- gaseous SiH3(OSiMe3), name: (trimethylsiloxy)silane: B2GP-PLYP-D3(BJ)//ωB97X-D3(BJ) (remark: not checked against measurements) vertical ionisation energy (VIE) 10.21 eV, adiabatic ionization potential 9.29 eV
- amorphous In-Ga-Zn oxide (In:Ga:Zn = 2:1:3), In atom (bonded to 5 O and 1 H; to 6 O without the defect; 2.26 Å from the defect) at an O vacancy holding one H (charge +1; as H on metal; the missing O was bonded to 2 In and 1 Zn; nearest metals Zn at 1.8 Å, In at 2.0 Å, In at 2.3 Å, In at 3.3 Å and Zn at 3.5 Å): LAK on r2SCAN geometries (remark: such values missed their lab check, which had only other elements; a learned potential made the glass) ¹¹⁵In NMR quadrupolar coupling parameter C_Q 310 MHz
- isolated slab with 3 metal-atom layers built from bulk P21/c HfO2 in the (-111) orientation, relaxed in-plane lattice parameters, as-cut surface areas, clean surfaces: r2SCAN+rVV10 (remark: this method missed its lab check) cation layer 1–2 spacing change vs. bulk (layer 1 at surface, avg. of both sides) 1.5 %
- gaseous CoCp(C2H4)⁻, doublet, anion of: (cyclopentadienyl)(ethylene)cobalt: ωB97X-D3(BJ) shortest Co–C bond length (central atom to ligand) 1.960 angstrom, longest center-to-ligand Co–C distance 2.144 angstrom, C2H4-Co-Cp angle 176 degrees
- the reaction SiH(CH3)3* → SiH(CH3)2* + CH3* on Ru(0001) precovered with 11.8 Si per nm², 1.02 nm² cell: rev-vdW-DF2 (remark: the barrier may be too high, as the path starts above the reactants' lowest state; counts from the reactant's rearranged layer; the top may be too high, as its layer is in a higher form than the reactant's) carbon-silicon distance in the activated complex (bond being broken) 2.27 angstrom, modulus of the imaginary harmonic frequency of the transition structure on a rigid slab 167 1/cm, net Bader charge of the adsorbate at the transition state -0.03 e, ZPVE correction to the forward barrier height -0.02 eV
- free-standing (100) slab of polar orthorhombic (Pca21) ZrO2 with 2 cation layers, polar axis along c, 2 O per surface replaced by 2 F each, per 26 Å² cell: r2SCAN+rVV10 (remark: not checked against measurements) specific surface energy (mean of both faces, relative to the crystal and free HF and H2O at 0 K) -1.1 J/m^2, relative energy (references: monoclinic P21/c bulk, free HF and free H2O, 0 K) -859.1 meV per cation, relative energy of the parent bulk polymorph, referenced to bulk monoclinic P21/c 34.8 meV per cation, absolute difference in E_vac between the top and bottom surfaces 0.00 eV
- unsupported (110) nanosheet comprising 6 cationic layers of t-Hf0.5Zr0.5O2 (P42/nmc), Miller indices referred to a 3.6 × 3.6 × 5.2 Å cell, alternating Hf and Zr planes, 1 HCl adsorbed per 26 Å² cell on each surface: r2SCAN+rVV10 (remark: not checked against measurements; it may have no barrier to the lower form; sensitive to the arrangement of H; only metastable; the k-mesh can miss a band edge) Eea relative to the bulk conduction-band edge (mean of both sides) 2.96 eV
- MoNBr2(ad) → MoNBr(ad) + Br(ad) on β-Mo2N(001) (Mo/N-terminated): optB88-vdW//rev-vdW-DF2 (remark: this method puts whole depositions too far uphill) reaction energy for separately adsorbed reactants and products -0.44 eV